DFT results

trigonal ordered Cd0.75Zn0.25Se0.5Te0.5 (P3m1, No. 156) was studied in Stillinger-Weber (force field), where its C44 equals 21.98 GPa, its isotropic Poisson ratio (VRH) equals 0.289, its speed of sound (longitudinal, polycrystalline) equals 3.765 km s⁻¹, its transverse elastic wave velocity in the polycrystal equals 2.049 km s⁻¹ and its θD from elastic constants equals 220.7 K.